Computed values

[r2SCAN+rVV10] H/Ge(110) at a coverage of one H on every top-layer Ge atom, etch step (*Ge)(*GeH)GeF2 + HF(g) → (*Ge)GeF3 + *GeH2 (HF breaking the Ge-Ge chain bond; once the site has reacted with 1 HF), 1.36 nm² slab model (remark: this method missed its lab check on barriers): forward barrier from the adsorbed state = 1.52 eV, transition-state energy relative to the separated reactants = 1.14 eV, ΔE‡_rev = 1.13 eV
[optB88-vdW//r2SCAN+rVV10] amorphous MoO3 with 4.1 OH per nm² (a model of molybdenum's native oxide), reaction Ru(dmbd)(CO)3 → C9H9O3Ru* + H* (by C-H scission; Ru(dmbd)(CO)3 = tricarbonyl(2,3-dimethylbutadiene)ruthenium), 1.46 nm² cell (remark: r2SCAN+rVV10 missed its lab check on barriers; an electron probably moves on adsorption; from a constrained structure, not a true saddle; one patch of a glass that a learned potential made): activation energy Ea referenced to the adsorbed state = 1.38 eV
[HSE06-D3(BJ)//r2SCAN+rVV10] otherwise clean 2×1 surface of fully strained Si0.25Ge0.75(001) on Si, in-plane strain −3.0%, reaction H* + H* → H2(g) (recombinative desorption) at the two atoms of one dimer (Si-H and Si-H), lateral cell area of 2.36 nm² (remark: r2SCAN+rVV10 missed its lab check on barriers; one random arrangement of the alloy): Ea = 2.42 eV, reverse barrier from the adsorbed products = 0.57 eV
[HSE06-D3(BJ)//r2SCAN+rVV10 with a ωB97M-V cluster correction] H/Si0.5Ge0.5(100)-(2×1) at a coverage of one H on each dimer atom, etch step (*Ge)(*GeH)(*Si)SiH + H2O(g) → (*GeH)(*Si)SiH(OH) + *GeH (H2O breaking the Si-Ge back bond), silicon atom with starting bonds of 1.49 Å to hydrogen, 2.36 Å to silicon and 2.40 and 2.45 Å to germanium, losing the 2.40 Å bond, 1.22 nm² simulation cell (remark: r2SCAN+rVV10 missed its lab check on barriers; one random arrangement of the alloy): forward barrier from the adsorbed state = 1.54 eV, transition-state energy relative to the separated reactants = 1.29 eV, ΔE‡_rev = 1.23 eV, overall Ea (max. rise from any state to a later state) = 1.54 eV
[HSE06-D3(BJ)//r2SCAN+rVV10] amorphous SiO2 with 4.1 OH per nm², etch step (*O)2SiCl2 + HCl(g) + H2O(g) → (*O)SiCl3 + *OH + H2O(g) (HCl breaking the Si-O back bond, with H2O as the proton's relay; once the site has reacted with 1 HCl), at the Si that starts bonded to O at 1.60, O at 1.61, Cl at 2.02 and Cl at 2.04 Å, whose 1.61 Å bond breaks, 1.45 nm² cell (remark: r2SCAN+rVV10 missed its lab check on barriers; one patch of a glass that a learned potential made; one site of one small amorphous model; the surface is metastable, as it has a lower form): forward barrier from the adsorbed state = 1.02 eV, transition-state energy relative to the separated reactants = -0.19 eV, reverse barrier from the adsorbed products = 0.47 eV, overall energy barrier (largest increase from any state to a subsequent one, including desorption) = 1.07 eV
[HSE06-D3(BJ)//r2SCAN+rVV10 with a ωB97M-V cluster correction] Si(111):H with one H per top Si, etch step H2O2(g) → H2O (near the surface, with no covalent bond to it) + O (on its neighbour Si and the site's own Si), with the surface's Si-Si (the named bond) parted (the first reaction of H2O2 near the Si-Si back bond of (*Si)2Si(OH)2; once the site has reacted with 1 H2O), A = 1.15 nm² per surface cell (remark: r2SCAN+rVV10 missed its lab check on barriers; another bond may react more easily): activation energy Ea, referenced to the adsorbed state = 1.06 eV, transition-state energy relative to the separated reactants = 0.58 eV, backward reaction barrier = 6.25 eV
[r2SCAN+rVV10] hydroxylated monoclinic HfO2(-111), with 2.3 terminal OH and 2.3 bridging OH per nm², reaction O-H* + Hf(MeCp)2Me(OMe) → O-Hf(MeCp)Me(OMe)* + MeCpH (first ligand exchange), 1.31 nm² cell (remark: this method missed its lab check on barriers; a higher saddle may lie on the way; crowded by its periodic images): Ea (relative to the adsorbed state) = 1.24 eV, transition-state energy relative to the separated reactants = -0.35 eV, reverse barrier from the adsorbed products = 1.91 eV, overall energy barrier including desorption (largest rise from any state to a later one) = 1.24 eV
[r2SCAN+rVV10] W(110), with half a layer of O in threefold hollows (2×1), etch step *W + *OH + HCl(g) → *W-Cl + H2O(g) (HCl turning OH into H2O; once the site has reacted with 1 HCl), A = 1.13 nm² per surface cell (remark: not checked against measurements; a lower path may exist): activation energy Ea, referenced to the adsorbed state = 0.35 eV, transition-state energy relative to the separated reactants = -0.14 eV, reverse barrier from the adsorbed products = 0.72 eV
[RPBE//r2SCAN+rVV10] chlorinated α-Al2O3(0001), with 5.1 terminal Cl and 5.1 bridging OH per nm², etch step *AlCl + *OH + HCl(g) → *AlCl-Cl + H2O(g) (HCl turning OH into H2O), 1.37 nm² cell (remark: not checked against measurements): activation energy Ea, referenced to the adsorbed state = 1.39 eV, transition-state energy relative to the separated reactants = 1.77 eV
[r2SCAN+rVV10] AlN(0001) face with θ_NH2 = 3/4 and θ_NH3 = 1/4 on the topmost Al sites, etch step *Al + *NH2 + HI(g) → *Al-I + NH3(g) (HI turning NH2 into NH3), 1.00 nm² slab model (remark: not checked against measurements; a higher saddle may lie on the way; the polar slab has an unscreened field; the saddle covers only a later part of the step; the saddle may be that of another motion): activation energy barrier with the start of the path taken as zero = 0.40 eV, transition-state energy relative to the separated reactants = -0.03 eV
[rev-vdW-DF2//r2SCAN+rVV10] otherwise clean GaN(10-10), with one Al atom in the nearest like top site that isn't bonded to the site, reaction H* + H* → H2(g) (recombinative desorption) at two bonded surface atoms (Ga-H and N-H), lateral cell area of 1.32 nm² (remark: r2SCAN+rVV10 missed its lab check on barriers): Ea = 2.40 eV, reverse barrier from the adsorbed products = 0.75 eV
[rev-vdW-DF2//r2SCAN+rVV10] NH2/NH-terminated β-Si3N4(10-10) (4.5 and 4.5 nm⁻², respectively), etch step (*N)2SiF2 + HF(g) + NH3(g) → (*N)SiF3 + *NH + NH3(g) (HF breaking the Si-N back bond, with NH3 as the proton's relay; once the site has reacted with 1 HF), A = 1.32 nm² per surface cell (remark: r2SCAN+rVV10 missed its lab check on barriers; a higher saddle may lie on the way; a lower path may exist; the saddle covers only part of the step): activation energy Ea, referenced to the adsorbed state = 1.14 eV, transition-state energy relative to the separated reactants = -0.26 eV, reverse barrier from the adsorbed products = 1.06 eV
[RPBE//r2SCAN+rVV10] Mo(110), with half a layer of O in threefold hollows (2×1), reaction BuSH → SBu* + H* (by S-H scission, on the surface's metal atoms; BuSH = butanethiol), 1.12 nm² cell (remark: r2SCAN+rVV10 missed its lab check on barriers): activation energy Ea referenced to the adsorbed state = 0.43 eV, transition-state energy relative to the separated reactants = 0.46 eV
[r2SCAN+rVV10] vitreous Hf2Si2O5N2, reaction Si-N + NH3 → Si-NH2 + H-N of one molecule with one Si-N bond, one representative 1.7 Å bond, attacked Si coordinated by 2 O and 2 N, leaving N by 3 Si at 122° and 123° to that bond (remark: barely checked against measurements; a learned potential made the glass; other bonds change too; probably about 0.2 eV too low, to judge by coupled cluster on molecules; the search is unsure in glasses with a metal; includes the molecule's move from another atom, where it may react more easily; the attacked bond doesn't fully break; a higher saddle may lie on the way): reaction barrier measured from the molecule's most stable state beside the bond = 3.65 eV
[rev-vdW-DF2//r2SCAN+rVV10] (0001) surface of wurtzite CoO bearing 5.7 bridging OH groups per square nanometre, representing cobalt native oxide, reaction aniline → NHPh* + H* (by N-H scission), slab cell with a surface area of 1.40 nm² (remark: r2SCAN+rVV10 missed its lab check on barriers; a lower path may exist; includes a rearrangement of the surface; this method nearly closes the oxide's gap): activation energy Ea referenced to the adsorbed state = 0.86 eV
[rev-vdW-DF2//r2SCAN+rVV10] a-Ta2O5 (4.7 OH/nm²) after the reaction O-H* + Ru(tmm)(CO)3 → O-Ru(CO)3(tmm·H)*, reaction Ru(CO)3(tmm·H)* + H2 → RuH(CO)3* + tmm·H2, slab cell with a surface area of 1.27 nm² (remark: not checked against measurements; one patch of a glass that a learned potential made; the slab has a lower form): activation energy Ea referenced to the adsorbed state = 1.39 eV, transition-state energy relative to the separated reactants = 1.12 eV, energy change of reaction from isolated reactants to adsorbed products = -0.80 eV, E(separated products) − E(separated reactants) = 0.39 eV, desorption energy of the gaseous by-product = 1.19 eV
[rev-vdW-DF2//r2SCAN+rVV10] clean tetragonal SrTiO3(001) with SrO as the outermost layer, etch step CH3Cl(g) → CH3 (on 1 O and 1 Sr) + Cl (on 2 Sr) (CH3Cl breaking its C-Cl bond), A = 1.21 nm² per surface cell (remark: not checked against measurements): activation energy Ea, referenced to the adsorbed state = 1.03 eV, transition-state energy relative to the separated reactants = 0.63 eV, backward reaction barrier = 2.35 eV
[ωB97M-V//r2SCAN+rVV10] non-crystalline InGaZnO4 with 6.9 surface OH per nm², reaction O-InCl2* + H2O → O-InCl(OH)* + HCl (co-reactant's ligand exchange; following O-H* + InCl3 → O-InCl2* + HCl; the grafted In is bonded to three O of the surface), lateral cell area of 1.16 nm² (remark: r2SCAN+rVV10 missed its lab check on barriers; a higher saddle may lie on the way; a lower path may exist; no saddle was found; one patch of a glass that a learned potential made): Ea (relative to the adsorbed state) = 1.65 eV
[rev-vdW-DF2//r2SCAN+rVV10] bare TiN(100) surface, reaction nPrCOOH → C4H7O2* + H* (by O-H scission, with the H going to the surface's N; nPrCOOH = butanoic acid), slab cell with a surface area of 1.16 nm² (remark: r2SCAN+rVV10 missed its lab check on barriers; the saddle may be that of another motion): activation energy Ea referenced to the adsorbed state = 0.02 eV, transition-state energy relative to the separated reactants = -1.11 eV, greatest barrier out of a local minimum on the reaction path = 0.52 eV
[ωB97M-V//r2SCAN+rVV10] clean rutile TiO2(110) surface, ligand transfer O* + Hacac → O-H* + acac*, which hands acac to a top Ti atom (originally bonded to 5 O), A = 1.15 nm² per surface cell (remark: not checked against measurements; sensitive to the slab's thickness): activation energy Ea, referenced to the adsorbed state = 0.33 eV, transition-state energy relative to the separated reactants = -1.45 eV, backward reaction barrier = 0.95 eV, effective barrier, defined as the largest rise from any state to a later state = 0.33 eV
[HSE06-D3(BJ)//r2SCAN+rVV10] a-Si2N2O with NH2, OH and NH surface densities of 1.7, 3.4 and 3.4 nm⁻², reaction O-H* + SiMe3(NMe2) → O-SiMe3* + HNMe2 (SiMe3(NMe2) = (dimethylamino)trimethylsilane), slab cell with a surface area of 1.18 nm² (remark: r2SCAN+rVV10 missed its lab check on barriers; its edge-sharing tetrahedra may be unusually reactive; one patch of a glass that a learned potential made; the slab has a lower form): activation energy Ea referenced to the adsorbed state = 0.55 eV, transition-state energy relative to the separated reactants = -0.31 eV
[rev-vdW-DF2//r2SCAN+rVV10] clean Si(001)-2×1 at an in-plane strain of +3.0%, reaction Ga (adatom) + Si (top layer) → Ga (top layer) + Si (adatom) (an adatom's exchange into the top layer), lateral cell area of 2.51 nm² (remark: not checked against measurements; a bare dimer is flat rather than buckled in some state; on this stretched face a flat dimer may be lower): Ea = 1.47 eV
[RPBE//r2SCAN+rVV10] clean Ge(001)-2x1, reaction As (second layer) + Ge (top layer) → As (top layer) + Ge (second layer) (direct exchange between the top two layers; the two bonded atoms swap places directly, with no adatom or vacancy to help), lateral cell area of 2.56 nm² (remark: not checked against measurements): Ea = 1.02 eV, backward reaction barrier = 1.45 eV
[r2SCAN+rVV10] otherwise clean Si(001)-2×1 with one C atom in the nearest like top site not bonded to the site, reaction H* + H* → H2(g) (recombinative desorption) at neighbouring atoms of two dimers in one row (Si-H and Si-H), lateral cell area of 2.36 nm² (remark: this method missed its lab check on barriers; a bare dimer is flat rather than buckled in some state; a state with two lone dangling bonds may have a lower, spin-polarized form): Ea = 2.26 eV, reverse barrier from the adsorbed products = 0.18 eV
[r2SCAN+rVV10] clean Rh(111), etch step SF6(g) → 3 F (each on 1 Rh) + SF3 (near the surface, with no covalent bond to it), where the SF3 is held as a cation (SF6 breaking its S-F bond), A = 0.99 nm² per surface cell (remark: not checked against measurements; r2SCAN+rVV10's magnetism here may be an artefact): activation energy Ea, referenced to the adsorbed state = 0.51 eV, transition-state energy relative to the separated reactants = 0.19 eV, backward reaction barrier = 1.93 eV, effective barrier, defined as the largest rise from any state to a later state = 0.51 eV
[r2SCAN+rVV10] fluorinated β-Ga2O3 (010) surface with an F coverage of 11.6 nm⁻², ligand transfer F* + TiCl4 → Cl* + TiFCl3, which hands Cl to a top Ga atom (originally bonded to 3 F and 2 O), A = 1.37 nm² per surface cell (remark: this method missed its lab check on barriers; a higher saddle may lie on the way; a lower path may exist; the saddle may be that of another motion; the surface is metastable, as it has a lower form): activation energy Ea, referenced to the adsorbed state = 0.53 eV, transition-state energy relative to the separated reactants = -0.97 eV, reverse barrier from the adsorbed products = 0.95 eV, overall barrier including desorption (largest rise from any state to a later one) = 1.33 eV
[RPBE//r2SCAN+rVV10] bare Ru(0001), reaction Me* → CH2* + H* (ligand's decomposition on a metal; following CH4 → Me* + H), 1.01 nm² cell: Ea = 0.48 eV, backward reaction barrier = 0.57 eV
[RPBE//r2SCAN+rVV10] clean Cu(111), reaction MoCl3* → MoCl2* + Cl* (further dissociation; following MoCl5 → MoCl4* + Cl* and then MoCl4* → MoCl3* + Cl*; the grafted Mo is bonded to four Cu of the surface), lateral cell area of 0.88 nm² (remark: not checked against measurements): Ea = 0.38 eV
[RPBE//r2SCAN+rVV10] Ti(0001) with 0.8 F per nm² on its terrace, etch step *Ti + *F → TiF(g) (the Ti is an adatom, and takes F from the terrace), 1.19 nm² cell (remark: not checked against measurements; a higher saddle may lie on the way; its electronic state is in doubt; r2SCAN+rVV10's magnetism here may be an artefact): Ea = 0.42 eV, reverse barrier from the adsorbed products = 0.16 eV
[r2SCAN+rVV10] fluorinated rutile GeO2(110), with 5.6 terminal F and 5.6 bridging F per nm², etch step *GeF2 + HF(g) → *GeF2-F + H (on 1 O) (HF splitting its H-F bond), at a site with one Ge that starts bonded to O at 1.84, O at 1.84, O at 1.86, O at 1.86, F at 1.92 and F at 1.92 Å, 1.07 nm² cell (remark: not checked against measurements; other bonds change too; sensitive to the slab's thickness): forward barrier from the adsorbed state = 2.02 eV, transition-state energy relative to the separated reactants = 1.66 eV
[rev-vdW-DF2//r2SCAN+rVV10] hydroxylated m-ZrO2(-111) slab carrying 4.5 bridging OH per nm², reaction O-H* + Ru(EtCp)2 → O-Ru(EtCp)* + EtCpH (Ru(EtCp)2 = bis(ethylcyclopentadienyl)ruthenium), slab cell with a surface area of 1.33 nm² (remark: r2SCAN+rVV10 missed its lab check on barriers): activation energy Ea referenced to the adsorbed state = 1.76 eV, transition-state energy relative to the separated reactants = 0.89 eV